Ca$_{2}$Pd$_{6}$As$_{3}$(10$\bar{1}$0) (P$\bar{6}$2m), 12.6 Å film / r²SCAN / density of states within about 0.2 eV of the Fermi energy 0.329 states/eV per atom